Simulation summary

Calculations on CsCl-type TlCl with rev-vdW-DF2 yield a lattice parameter a of 3.825 Å. Measurements on it find a = 3.83 Å (CsCl type, 298 K).
With revTPSS, we obtain for HoPt3 [Pm-3m, #221] a lattice parameter a of 4.049 Å. Experimentally, HoPt3 (Pm-3m) has a = 4.058 Å (ordered Cu3Au type).